Computed values

CsH2SI in Pmma, on the lattice of RbH2SI; r2SCAN meta-GGA; theoretical energy gap 4.54 eV
ordered Cd0.5Hg0.5Se0.5Te0.5 in Pm, no. 6, [001] axis strained uniaxially by +1.6%; sX-LDA; theoretical energy gap 0.31 eV
NiCuSn4 in P4/mmm; OFR2; theoretical energy gap 0.00 eV
NbHfC in Pmn2_1, no. 31; HSE03; theoretical energy gap 0.00 eV
PbLaO2Br in I4mm, no. 107, (001) plane strained biaxially by +1%; r2SCANh; theoretical energy gap 3.93 eV
Hf2Pt2TlSb in I-42d, on the lattice of Hf2Pt2AlSb; revPBE0; theoretical energy gap 1.77 eV
Hf4SiC2As in P-6m2; r2SCAN+SOC; theoretical energy gap 0.00 eV
CaAgAl4 in F-43m; HSE06 hybrid DFT; theoretical energy gap 0.00 eV
Zn3Mg4O7 in I4/mmm, no. 139, (001) plane strained biaxially by -3%; HSE06 hybrid DFT; theoretical energy gap 3.55 eV
gray antimony (Sb), strained +1.12% in shear between [1-100] and [0001]; r2SCAN+D3(BJ); theoretical energy gap 0.00 eV [lab value: unstrained Sb (amorphous): band gap 0.1 eV]
Si2GeS6 in Fdd2, no. 43; HSE06 hybrid DFT; theoretical energy gap 3.80 eV
ordered CaAuAs0.75P0.25 in Fmm2, no. 42; HSE06 hybrid DFT; theoretical energy gap 0.00 eV
K4SiCN4 in C2/m, no. 12; HSE06 hybrid DFT; theoretical energy gap 2.39 eV
NiK2Se2 in Immm, no. 71; HSE06 hybrid DFT; theoretical energy gap 2.02 eV
TiGeO4 in I4_1/a, no. 88; B1WC; theoretical energy gap 4.15 eV
GaAlIn4N6 in Pm, no. 6, [100] axis strained uniaxially by -1%; TASK; theoretical energy gap 1.12 eV